Task: estimate the r2SCAN+rVV10 result for aluminum-substituted ZrO2 in the ferroelectric o-phase (Pca21) with a cation doping level of 6.25%, a compensating vacancy concentration of 1.56% of O sites and sequential dopant filling of adjacent (001) cation layers (stress-free, Zr30Al2O63 cell, uniform polarization reversal with oxygen crossing the cation planes, through Pbcm).
Answer: volume per cation site (at the transition state) 32.81 Å³ and calculated band gap (at the transition state) 4.27 eV

Q: What does r2SCAN+rVV10 give for polar orthorhombic (Pca21) ZrO2 with La on 3.12% of the cation sites and V on 3.12% of the cation sites (stress-free, one quasi-random Zr30LaVO64 cell)?
A: The volume per cation site is 34.34 Å³ and the mean polar displacement of the anions from their fluorite sites is 0.258 Å.

Q: What does r2SCAN+rVV10 give for Ca/Nb co-doped zinc-blende GaN (25% Ca and 12.5% Nb, as fractions of cation sites) (stress-free, one quasi-random Ga30Ca12Nb6N48 cell)?
A: The volume per cation site is 26.17 Å³.

Q: What does r2SCAN+rVV10 give for Mg/Hf co-doped rocksalt Al0.75Sc0.25N with 8.33% Mg and 8.33% Hf on the cation sites (stress-free, one quasi-random Al28Sc12Hf4Mg4N48 cell)?
A: The volume per cation site is 19.11 Å³.

Q: What does r2SCAN+rVV10 give for wurtzite-structure ZnS with 41.7% of its cation sites occupied by Cd (stress-free, one quasi-random Zn28Cd20S48 cell)?
A: The volume per cation site is 43.12 Å³, the c/a ratio is 1.637 and the mean internal parameter u is 0.3746.

Q: What does r2SCAN+rVV10 give for polar Pca2₁ HfO2 containing Lu on 6.25% of cation sites together with compensating O-site vacancies on 1.56% of O sites (clamped to the polar phase's (111) plane at +2% biaxial strain, in its own lowest orientation, one quasi-random Hf30Lu2O63 cell)?
A: The volume per cation site is 34.13 Å³ and the mean in-plane stress (positive if tensile) is 6.7 GPa.

Task: estimate the r2SCAN+rVV10 result for polar orthorhombic (Pca21) HfO2 with Y on 3.12% of the cation sites and P on 3.12% of the cation sites (stress-free, one quasi-random Hf30YPO64 cell, uniform polarization reversal through the tetragonal structure).
Answer: volume per cation site (at the transition state) 33.50 Å³ and calculated band gap (at the transition state) 4.85 eV

Task: estimate the r2SCAN+rVV10 result for wz-AlN:Mg,Ti with 16.7% Mg and 16.7% Ti as percentages of all cation sites ((0001) film at -1% biaxial strain, one quasi-random Al32Mg8Ti8N48 cell, uniform polarization reversal through the layered hexagonal structure).
Answer: volume per cation site (at the transition state) 19.18 Å³, c/a ratio (at the transition state) 1.412 and calculated band gap (at the transition state) 0.66 eV

Task: estimate the r2SCAN+rVV10 result for polar orthorhombic (Pca21) ZrO2 with Ga on 3.12% of the cation sites and V on 3.12% of the cation sites (stress-free, one quasi-random Zr30GaVO64 cell, uniform polarization reversal with the polar and spacer layers swapping roles).
Answer: volume per cation site (at the transition state) 33.89 Å³ and calculated band gap (at the transition state) 2.43 eV

Task: estimate the r2SCAN+rVV10 result for polar orthorhombic (Pca21) ZrO2 with Al on 6.25% of the cation sites and Ta on 6.25% of the cation sites (clamped to the polar phase's (001) plane at +2% biaxial strain, in its own lowest orientation, one quasi-random Zr28Al2Ta2O64 cell).
Answer: volume per cation site 34.23 Å³ and mean in-plane stress (positive if tensile) 4.5 GPa

Task: estimate the r2SCAN+rVV10 result for Hf0.5Zr0.5O2 + 6.25 at.% Mg + 12.5 at.% Nb (cation basis), orthorhombic Pbca, antipolar (stress-free, one quasi-random Hf13Zr13Nb4Mg2O64 cell).
Answer: volume per cation site 32.80 Å³

Task: estimate the r2SCAN+rVV10 result for wurtzite AlN with Zn on 16.7% of the cation sites and Ti on 16.7% of the cation sites ((0001) film at -2% biaxial strain, one quasi-random Al32Zn8Ti8N48 cell, uniform polarization reversal through the layered hexagonal structure).
Answer: volume per cation site (at the transition state) 19.32 Å³, c/a ratio (at the transition state) 1.497 and calculated band gap (at the transition state) 0.84 eV

Q: What does r2SCAN+rVV10 give for polar orthorhombic (Pca21) ZrO2 with La on 6.25% of the cation sites and Cl on 3.12% of the anion sites (stress-free, one quasi-random Zr30La2O62Cl2 cell)?
A: The volume per cation site is 35.19 Å³ and the mean polar displacement of the anions from their fluorite sites is 0.304 Å.

Task: estimate the r2SCAN+rVV10 result for lanthanum-doped rocksalt Zn0.67Mg0.33O, dopant site fraction 12.5%, compensating cation-vacancy site fraction 6.25% (stress-free, one quasi-random Zn23Mg16La6O48 cell).
Answer: volume per cation site 21.40 Å³

Q: What does r2SCAN+rVV10 give for aluminum-substituted ZrO2 in the ferroelectric o-phase (Pca21) with a cation doping level of 12.5%, a compensating vacancy concentration of 3.12% of O sites and sequential dopant filling of adjacent (001) cation layers (stress-free, Zr28Al4O62 cell, lowest unconstrained path found for polarization reversal in 32 formula units) (remark: the polar phase is strongly distorted)?
A: The volume per cation site (at the transition state) is 32.90 Å³ and the calculated band gap (at the transition state) is 4.26 eV.

Task: estimate the r2SCAN+rVV10 result for zinc blende ZnO with Mn on 16.7% of the cation sites (stress-free, one quasi-random Zn40Mn8O48 cell) (remark: an electronic state is unsure).
Answer: volume per cation site 23.83 Å³ and net spin moment of the cell (from a start with parallel spins) 40 μB